{"formula": "CsPbCO3F", "sg": "P-6m2", "xc": "HSE06", "theoretical minimum direct band gap [eV]": 5.063}
{"formula": "HfTi3Si2C6", "sg": "P3m1", "xc": "MACE-MPA-0 (machine-learned potential)", "min. optical phonon freq. at Γ (imag. as negative) [1/cm]": 48.53}